When the nearest metal to an H on metal at an O vacancy holding one H (charge +1) in amorphous In-Ga-Zn oxide (In:Ga:Zn = 5:1:3) is calculated with r²SCAN ΔSCF (remark: not checked against measurements; a learned potential made the glass; some sites include a lasting rearrangement of the glass), the scatter (1σ) of the core-level Zn 2p binding-energy shift (over 6 sites where that is Zn) is 0.19 eV.